Calculated properties

Q: What does HSE give for PbTi2SnO6 in Amm2, no. 38 (-1% uniaxial strain along [100]) (remark: doubtful)?
A: The me* is 1.28 m_e.

Q: What does MVS give for C28H14O6 in P21/c, no. 14 (at 8 GPa)?
A: The me* is 1.64 m_e.

Q: What does HLE17 give for Al5Sb3Se3 in Pmm2 (+2.4% uniaxial strain along [010], other dimensions held)?
A: The me* is 0.22 m_e.

Q: What does r²SCAN give for Sn2ZnO2Cl2 in C2/m, no. 12?
A: The me* is 0.47 m_e.

Q: What does r2SCAN+rVV10 give for GaAl5SbAs5 in Pmm2, no. 25?
A: The me* is 0.31 m_e.

Task: estimate the LDA result for tetragonal SrZrO3 in I4/mcm (at 3 GPa).
Answer: me* 0.70 m_e

Q: What does LAK give for bismuth selenoiodide (BiSeI) in P21/m, no. 11 (+0.5% biaxial strain in the (100) plane)?
A: The me* is 0.27 m_e.

Task: estimate the WC result for V2Bi5O12 in C2/m, no. 12 (spins ferromagnetic).
Answer: me* 2.44 m_e

Task: estimate the rev-vdW-DF2 result for beta-vanadium pentoxide (+3% uniaxial strain along [010]) (remark: doubtful: the result may have an error that comes from the set-up or the analysis).
Answer: me* 1.13 m_e

Task: estimate the optB88-vdW result for NaF5 in I41/amd, no. 141.
Answer: me* 0.42 m_e

Task: estimate the GGA-PBEsol result for Li2SiWO6 in R3, no. 146.
Answer: me* 1.30 m_e

Q: What does r2SCAN+rVV10 give for Mg5BeNiO8 in Immm, no. 71?
A: The me* is 0.94 m_e.

Task: estimate the TASK result for Te2Se in P63mc, no. 186 (+3% uniaxial strain along [0001], other dimensions held).
Answer: me* 0.18 m_e

Task: estimate the r2SCAN+D3(BJ) result for carbon disulfide (CS2) in Pbcn, no. 60 (remark: doubtful).
Answer: me* 1.38 m_e

Task: estimate the r²SCAN result for ScBi2O4Cl in P4/mmm, no. 123.
Answer: me* 0.28 m_e

Task: estimate the vdW-DF2 result for Hf3SiO8 in I-42m, no. 121 (remark: doubtful).
Answer: me* 1.75 m_e

Q: What does r²SCAN give for Ge4Sn2Te3Se3 in C2/m, no. 12 (remark: doubtful: the gap is so narrow that the bands may be inverted)?
A: The me* is 0.09 m_e.

Task: estimate the LDA result for Na2TeF6 in P-31m (P-31m order with 33% unlike pairs).
Answer: me* 2.97 m_e

Q: What does r2SCAN+rVV10 give for B2PAs in I-42d, no. 122?
A: The me* is 0.29 m_e.

Task: estimate the GGA-PBEsol result for Cs2Ba2STe2 in C2/m, no. 12 (on the lattice of Cs2Pb2STe2).
Answer: me* 0.31 m_e

Q: What does TASK give for alpha-La2WO6 (-1.5% biaxial strain in the (001) plane)?
A: The me* is 1.78 m_e.

Task: estimate the r²SCAN result for a nanosheet of indium monoselenide (InSe).
Answer: me* 0.20 m_e

Q: What does r²SCAN give for lead tetragermanate (PbGe4O9) in C2, no. 5 (+2.4% uniaxial strain along [100]) (remark: doubtful)?
A: The me* is 2.13 m_e.

Task: estimate the SG4 result for cubic perovskite strontium stannate (+1.5% biaxial strain in the (111) plane).
Answer: me* 0.18 m_e